ordered LaRh₂Ga₁.₅Al₀.₅ in C222, orthorhombic | DFT-r2SCAN | lattice constant a: 6.090 Å | lattice constant b: 6.095 Å | lattice constant c: 10.14 Å